Calculated properties

| formula | symmetry | case | theory | remark | result |
|---|---|---|---|---|---|
| beta-trisilicon tetranitride | - | defect pair of a Ti-on-Si substitution and a C-on-Si substitution (Ti(Si)–C(Si)), net spin moment: 0 μB for charge 0, 1 μB for charge -1, metastable defect configuration for charge -1 | DFT (r2SCAN) | such values missed their lab check | E_rel (q = 0, from the q = -1 geometry) 0.71 eV; Huang–Rhys factor in charge state 0, starting from the geometry of charge state -1 10; energy of the effective phonon mode at charge 0, 1D configuration coordinate for the 0/-1 transition 58 meV; E_rel (q = -1, from the q = 0 geometry) 0.69 eV; Huang–Rhys factor in charge state -1, starting from the geometry of charge state 0 10; energy of the effective phonon mode at charge -1, 1D configuration coordinate for the 0/-1 transition 55 meV |
| magnesium aluminium oxide spinel | Fd3̄m | Si interstitial (Siᵢ) | DFT (r2SCAN) | - | Bader charge of the Si atom in charge state +2 1.76 e; Bader charge of the Si atom in charge state 0 0.10 e; Bader charge of the Si atom in charge state -1 -0.54 e; Bader charge of the Si atom in charge state -2 -1.33 e |
| an extra Rh atom in amorphous SrTiO3 | - | mean over cells' lowest sites | DD-PBE0 on r2SCAN geometries | not checked against measurements; a learned potential made the glass | transition level ε(2+/3+) measured from the VBM 2.35 eV; transition level ε(+/2+) measured from the VBM 2.64 eV; transition level ε(-/+) measured from the VBM 4.08 eV |
| Mo(110) with 0.5 ML O in threefold hollows, (2×1) | - | one impact of a neutral 15 eV Ar atom, incident normal to the surface, aimed at a point 0.1 Å from the highest Mo atom, on a line 1.77 Å from O 1.1 Å above the top and 1.78 Å from O 1.1 Å above the top, slab at 0 K, at the time of maximum force acting on the projectile | r2SCAN+rVV10 on r2SCAN geometries | not checked against measurements; one trajectory, not a mean | potential energy with respect to the substrate at rest and the projectile at infinite separation 10.25 eV |
| SiH₂I₂* → SiH₂I* + I* on a RuSi(110) slab (CsCl type, Ru/Si-terminated) with a preadsorbed Cl coverage of 7.2 nm⁻² | - | cell cross-section 0.97 nm^2 | r2SCAN+rVV10//rev-vdW-DF2 | the same calculation in rev-vdW-DF2 missed its lab check on clean surfaces' barriers; the surface itself rearranges; only an estimate, as no saddle converged; it binds differently on the clean surface; the clean surface's value is doubtful | ETS(covered) − ETS(clean), both relative to the gas phase 1.57 eV |
| a rearranged form of bare C54-TiSi2(001), after adsorbing 11.5 F per nm² | - | 1.57 nm² cell | r2SCAN+rVV10 | a rebuilt layer, which a real surface needn't reach | work function Φ 5.01 eV; ΔWF vs. unmodified surface 0.51 eV |
| Mg-Ge codoped zincblende GaN with 4.17% and 4.17% of the cations replaced, respectively | - | zero pressure, one Ga₄₄Mg₂Ge₂N₄₈ SQS | DFT (LDA) | not checked against measurements | energy relative to the wurtzite phase 19.2 meV per formula unit |
| the gas-phase dissociation Cu(nacnac)(OH2)⁺ → Cu(nacnac) + H2O⁺ | - | nacnac: N,N'-dimethyl-2,4-pentanediiminato | ωB97M-V//ωB97X-D3(BJ) | not checked against measurements; a structure keeps a stray imaginary mode | 0 K dissociation energy 6.74 eV |
| AlN(0001), with three F for every four top Al atoms | - | surface F atom (bonded to Al, and to Si of the adsorbate; 0.1 Å below the adsorbate-free surface's top heavy atom) beside intact adsorbed SiCl4, coverage 1.00 per nm² | r2SCAN on r2SCAN+rVV10 geometries | the slab has an unscreened polarization field; at best metastable, as a reacted form is lower; a bond of the surface opens | atoms-in-molecules (AIM) charge on F in the ground state -0.89 e; Bader charge of F with the core hole (hole charge included) -0.11 e |
| 4H-carborundum | P6₃mc | Pt interstitial (Ptᵢ), 4H polytype, charge +2, atom: Pt with 3 C at 1.84 to 2.15 Å and 4 Si at 2.19 to 2.55 Å, part of the defect | PBEsol ΔSCF on r2SCAN geometries | such values missed their lab check, which had only other elements; less sure, as charge may have moved towards the hole | Pt 4f binding energy minus that of interstitial platinum in charge state 0 1.69 eV |
| zircon-type ZrSiO₄ | - | defect pair of a Zr vacancy and a F-on-O substitution (V(Zr)–F(O)), charge 0, spin 1/2, about C1 symmetry, nucleus: O with 1 Si at 1.61 Å and 2 Zr at 2.14 to 2.28 Å, 2.71 Å from the atom with the most spin | PBEsol on HSE06 geometries | this charge is never the stable one | ¹⁷O Fermi contact term -0.65 MHz; A_dip(¹⁷O) (A∥ = A_iso + 2A_dip) -7.71 MHz; net spin within the atom's Voronoi cell 0.046 electrons |
| indium aluminum phosphide (InAlP₂) | P4̄m2 | Si interstitial (Siᵢ) | DD-RSH-CAM | a lower state may be missing; this method missed its lab check | transition level ε(0/2+) measured from the VBM 1.28 eV; transition level ε(0/2+) measured down from the CBM 1.09 eV |
| hydroxylated monoclinic ZrO2(001), with 7.5 bridging OH per nm² | - | Hf atom (in C4H13HfN2O; bonded to 2 N and O, and to 3 O of the surface) of the adsorbed product of the step O-Hf(NMe2)3* + H2O → O-Hf(NMe2)2(OH)* + HNMe2 (earlier: Hf(NMe2)4 binds at O-H and loses NMe2 as HNMe2), coverage 0.93 per nm² | r2SCAN+rVV10 | the product may have lower forms | shortest Hf–N bond length 2.06 Å; max. Hf-N bond distance 2.07 Å; bonded Hf–O distance 2.08 Å; shortest Hf–O bond length to the surface 2.17 Å; distance from Hf to the farthest surface O atom bonded to it 2.21 Å; Δz above the uppermost heavy atom of the adsorbate-free surface 1.1 Å |
| cubic boron nitride | - | defect pair of a N vacancy and a C-on-N substitution (V(N)–C(N)), charge -1, spin 1/2, about Cs symmetry, nucleus: B with 4 N at 1.55 to 1.57 Å, 4.5 Å from the atom with the most spin | hybrid DFT (HSE06) | in a test radical the isotropic part was over 25% off the all-electron value | isotropic ¹¹B hyperfine coupling constant 7.56 MHz; axial part b of the boron-11 hyperfine tensor (where A∥ = a + 2b) 0.85 MHz |
| Na-substituted perovskite KTaO₃ (6 Na on K sites per 8 formula units) | - | one quasirandom arrangement, vanishing stress tensor, sp. gr. P42mc | r2SCAN+rVV10 | not checked against measurements | ⟨Na–X⟩ bond length 2.599 Å; shortest bond distance involving sodium 2.413 Å; ECoN(Na) 8.7; largest deviation of Na from its ideal lattice site 0.08 Å; ⟨K–X⟩ bond length 2.753 Å; shortest bond distance involving potassium 2.601 Å |
| amorphous In-Zn mixed oxide with a molar In-to-Zn ratio of 1:3 | - | Zn atom (bonded to 4 O; 2.59 Å from the defect) at interstitial H (charge +1; as a hydroxyl; nearest metals Zn at 2.4 Å, Zn at 2.4 Å, Zn at 2.6 Å, Zn at 2.6 Å and In at 2.6 Å) | DFT (r2SCAN) | such values missed their lab check; a learned potential made the glass | ⁶⁷Zn NQCC (C_Q) -24.2 MHz; EFG asymmetry parameter η 0.83 |
| alpha-quartz GeO2 | P3121 | P on Ge's site, charge +1, C2 symmetry, local vibrational mode: the highest of 9 | DFT (r2SCAN) | - | fractional contribution of the defect's phosphorus atom to the kinetic energy of the mode 0.34; highest single-atom kinetic energy fraction of the mode among 4 O neighbors at 1.54 Å from the defect P atom 0.24; fractional contribution to the mode's kinetic energy from the 2nd largest contributor of 4 oxygen atoms 1.54 Å from the defect's phosphorus 0.22; fraction of the mode's kinetic energy on an O atom 1.54 Å from the defect's P (3rd largest fraction among 4 such atoms) 0.06; fraction of the mode's kinetic energy on one O atom 1.54 Å from the defect P (4th largest among 4 such O atoms) 0.05; tilt of the defect P atom's oscillation direction away from the c-axis 38 ° |
| N(CH₃)₂* dissociation to CH₃NCH₂* + H* over Si-precovered, Si-terminated NbSi₂(101̄2) (13.7 adatoms/nm²) | - | cell cross-section 1.53 nm^2 | r2SCAN+rVV10//rev-vdW-DF2 | the same calculation in rev-vdW-DF2 missed its lab check on clean surfaces' barriers; the surface itself rearranges; the layer rearranges into a lower form than its reference; the layer has a lower arrangement that the search missed | reverse activation barrier from the separately adsorbed products 1.39 eV |
| H₃PO₄-mediated Si–O bond scission in aqueous SiF₃-OSn(OH)₃ (a molecular model of tin silicate) | - | 1 M etchant, 3 more waters treated explicitly, associative channel | ωB97M-V/SMD//B3LYP-D4 | this method missed its lab check; the metal has fewer neighbors than in many solids, so may react far more easily than its film; the metal may hold too few waters; forms with a further bridge, which can be much lower, were left out | gas-phase electronic term ΔE‡_gas of the Gibbs energy of activation at 25 °C -83.7 kJ/mol; continuum solvation contribution to the Gibbs energy of activation at 25 °C 116.9 kJ/mol; zero-point energy contribution to the Gibbs free energy of activation at 25 °C -5.0 kJ/mol; ΔH_therm contribution to ΔG‡(25 °C) -4.9 kJ/mol; −TΔS contribution to ΔG‡ at 25 °C 11.8 kJ/mol |
| amorphous In-Ga-Zn-O (In:Ga:Zn = 2:1:2) | - | O atom (neighbours Zn at 2.05 Å (which has 4 O), In at 2.08 Å (4 O), In at 2.10 Å (6 O), In at 2.17 Å (5 O); 2.25 Å from the defect) at an O vacancy (charge +2; the missing O was bonded to 1 In and 3 Zn; nearest metals Zn at 1.9 Å, Zn at 2.4 Å, Zn at 2.4 Å, In at 2.6 Å and Zn at 3.1 Å) | LAK with a full core hole on r2SCAN geometries | such values missed their lab check; a learned potential made the glass | O K-edge onset energy relative to that of the same atom in the defect-free cell 0.40 eV; shift in the center of gravity of the O K-edge absorption relative to the same atom without the defect -0.17 eV |
| (110) surface of silicon with every outermost atom terminated by a single hydrogen atom | - | etch step (*Si)SiF3 → *SiF + SiF2(g) (SiF2 leaving; once the site has reacted with 2 HF), supercell cross-section 1.25 nm² | transition-state theory on r2SCAN+rVV10 | this method missed its lab check on barriers; a lower path may exist | common logarithm of the barrier-crossing rate coefficient in s⁻¹ at 25 °C -17.2; common logarithm of the barrier-crossing rate coefficient in s⁻¹ at 250 °C -4.0; common logarithm of the barrier-crossing rate coefficient in s⁻¹ at 600 °C 3.1 |
| Cu thermal ALD on Cu(111) with Cu(acac)2 as precursor, O₂ as first co-reactant and H₂ as second co-reactant | - | doses: 10 Pa for 2 s then 100 Pa for 10 s then 100 Pa for 10 s, with 5 s purges, acac: acetylacetonate | a mean-field microkinetic model on r2SCAN+rVV10//rev-vdW-DF2 (worse than guessing on published processes) | this model missed its lab check; the precursor already loosens a ligand as it lands; the model has no sink for the precursor's carbon, so any that stays limits growth; no sign that the precursor is stable; saturation is unsure, as dense layers rebuild the surface | upper edge of the ALD window within the scanned range of 50 to 400 °C 350 °C |
| reactant adduct in the vapor-phase ligand-exchange step WH₂F₄ + AlH₃ → WH₃F₃ + AlH₂F | - | spin-zero state | PBE0-D3(BJ)//ωB97X-D3(BJ) | not checked against measurements | ΔH_298 with respect to the isolated reactants -118.1 kJ/mol |
| Cl-terminated m-HfO₂(1̄11) (9.2 Cl nm⁻²) | - | ligand transfer Cl* + Ga(CH3)3 → CH3* + GaCl(CH3)2, which hands CH3 to a top Hf atom (originally bonded to 4 O and 3 Cl), 1.31 nm^2 surface supercell | transition-state theory on r2SCAN+rVV10 | this method missed its lab check on barriers; a lower path may exist; includes the strain of a crowded layer; the saddle may be that of another motion | base-10 logarithm of the forward rate per unoccupied site in s⁻¹, from the gas at 1 Torr, 150 °C -14.8; base-10 logarithm of the forward rate per unoccupied site in s⁻¹, from the gas at 1 Torr, 250 °C -12.3; base-10 logarithm of the forward rate per unoccupied site in s⁻¹, from the gas at 1 Torr, 350 °C -10.6; log10 of the rate coefficient in s⁻¹ for crossing the activation barrier from the adsorbed state, 150 °C -8.1; log10 of the rate coefficient in s⁻¹ for crossing the activation barrier from the adsorbed state, 250 °C -4.6; log10 of the rate coefficient in s⁻¹ for crossing the activation barrier from the adsorbed state, 350 °C -2.2 |